{"formula": "a-SiBCN containing 8 at.% H (Si28B24N54C8H10 cell)", "case": "one CO2 molecule, at the bottleneck in one glass model, encircled by 7 Si, 4 B, 1 C and 10 N atoms, centred 2.17 Å from the closest atom of the undistorted host, tightest contact 2.05 Å from guest O to host H", "xc": "transition-state theory on r2SCAN+rVV10", "remark": "not checked against measurements; the glass is a bond-switching model; for the intact gas, which may also react with the glass; uncertain by an order of magnitude or more; a real film may be far more permeable", "base-10 logarithm of the gas permeability of that cell in mol/(m·s·Pa) at 200 °C in the dilute limit": -24.9, "base-10 logarithm of the gas permeability of that cell in mol/(m·s·Pa) at 400 °C in the dilute limit": -22.2}
{"formula": "amorphous mixed oxide of indium, gallium and zinc in the atomic proportions 2:1:1", "case": "In atom (bonded to 4 O at 1.99 to 2.17 Å), pristine, quenched model 5", "xc": "HSE06 on r2SCAN geometries", "remark": "such values missed their lab check, which had only other elements; a learned potential made the glass", "¹¹⁵In NQCC (C_Q) [MHz]": -299}